When CoNb2(101) [I4/mcm] (5.7 Å film) is calculated with r²SCAN+rVV10, the density of states N(E) averaged over approximately EF ± 0.2 eV is 1.181 states/eV per atom.
When CoZr2Sc(001) [Pnma] (8.5 Å film) is calculated with r²SCAN+rVV10, the density of states N(E) averaged over approximately EF ± 0.2 eV is 1.319 states/eV per atom.
When Al5Cu4Rh(101) [P4/m] (10.9 Å film) is calculated with r²SCAN, the density of states N(E) averaged over approximately EF ± 0.2 eV is 0.302 states/eV per atom.
We ran vdW-DF-cx on CoRu5Sc6(001) [Immm] (6.7 Å film) and found that its density of states N(E) averaged over approximately EF ± 0.2 eV is 1.199 states/eV per atom.
We ran LDA on a (001) film of CaPd2Sn (about 11 Å thick (on the ordered crystal's own axes), with Sr for the outermost Ca) and found that its density of states N(E) averaged over approximately EF ± 0.2 eV is 0.397 states/eV per atom.
When Sn2Au5Sb2(010) [C2/m] (4.4 Å film) is calculated with PBEsol (remark: doubtful), the density of states N(E) averaged over approximately EF ± 0.2 eV is 0.473 states/eV per atom.
We ran r²SCAN+SOC on CuPdSc2(110) [P4/mmm] (4.6 Å film) and found that its density of states N(E) averaged over approximately EF ± 0.2 eV is 0.826 states/eV per atom.
When VMn2S4(110) [C2/m] (9.2 Å film) is calculated with PBEsol (remark: doubtful), the density of states N(E) averaged over approximately EF ± 0.2 eV is 0.626 states/eV per atom, the spin polarisation near the Fermi level is -14.50 % and the maximum site-projected spin moment is 3.114 μB.